Computed values

| Formula | Space group | System | Method | Remark | Result |
|---|---|---|---|---|---|
| Ga₆Ba₂O₁₁ | Pnnm | interstitial barium (Baᵢ), in the growth that favours it most | r²SCAN with HSE06 band edges | further charges may be stable | formation energy ΔEf with the Fermi level at the center of the bandgap 1.22 eV |
| Ba2LuNbO6 | Fm-3m | holes | HSE06 + SOC | - | S (300 K, doping 1e+18 cm⁻³) 759 uV/K; S (300 K, doping 1e+19 cm⁻³) 560 uV/K; S (300 K, doping 1e+20 cm⁻³) 364 uV/K; S (300 K, doping 1e+21 cm⁻³) 177 uV/K |
| KBiS2 | R-3m | interstitial Bi | r²SCAN+rVV10 with HSE06 band edges | further charges may be stable | trap level Et − Ev (+3/+1) 1.06 eV; trap depth Ec − Et (+3/+1) 1.08 eV |
| GaCoCu₂ | P4/mmm | - | r2SCAN | - | Curie point Tc 366 K; mean-field critical temperature 461 K; Curie–Weiss temperature 461 K; magnon bandwidth 183 meV |
| IrCaAs | I4₁md | - | r2SCAN | - | principal EFG component Vzz at the Ir site -20.4 ×10²¹ V/m²; ηQ(Ir) 0.82 |
| NbVAl | Imma | - | r²SCAN + SOC | - | μ_orb of V (spins ∥ a) -0.027 μB |
| RbCuGaF6 | C2 | - | r2SCAN | - | root-mean-square displacement of gallium atoms along a at 298 K 0.107 angstrom; RMS atomic displacement (Ga, b axis, 298 K) 0.102 angstrom; square root of the c-axis mean-square displacement (MSD) of Ga at 298 K 0.132 angstrom; root-mean-square displacement of fluorine atoms along a at 298 K 0.143 angstrom; RMS atomic displacement (F, b axis, 298 K) 0.141 angstrom; square root of the c-axis mean-square displacement (MSD) of F at 298 K 0.159 angstrom |
| Al2CrS4 | I-4 | - | r²SCAN + SOC | - | Cr orbital moment for magnetization along [0 0.05 1] -0.035 μB; μ_orb of Cr (spins ∥ a) -0.010 μB |